First-principles data

A Sr<sub>i</sub> center in scheelite O<sub>4</sub>SrW in I4<sub>1</sub>/a was studied in DD-RSH-CAM (remark: further charges may be stable), where its double donor level (2+/+) above E<sub>v</sub> equals 5.01 eV, its double donor level (2+/+) below E<sub>c</sub> equals 2.91 eV, its donor level (+/0) above E<sub>v</sub> equals 6.17 eV and its donor level (+/0) below E<sub>c</sub> equals 1.76 eV.